First-principles data

[r2SCAN on r2SCAN+rVV10 geometries] pristine rhodium (111) substrate, N atom (bonded to 2 C and Zr) of intact adsorbed Zr(NMe2)4, coverage 1.01 per nm² (remark: the hole is probably overscreened in this small cell; a charge-transfer final state, so the main line may lie higher): Bader charge of N with the core hole (hole charge included) = -1.19 e, adsorbate Bader electron gain in the core-hole state (overstates charge transfer) = 0.73